Cl on O's site next to F on O's site in monoclinic ZrO2 [P21/c] (charge +1, spin 1/2, on the O site with 3 Zr at a mean 2.09 Å and the O site with 3 Zr at a mean 2.09 Å, about C1 symmetry, nucleus: Zr with 7 O at 2.05 to 2.28 Å, 3.18 Å from the atom with the most spin) was studied in PBEsol on HSE06 geometries (remark: hardly checked against measurements for such a metal; the orbital term is left out, and may be large; the isotropic part lacks core polarization), where its axial hyperfine parameter b of ⁹¹Zr (defined by A∥ = a + 2b) equals -4.62 MHz.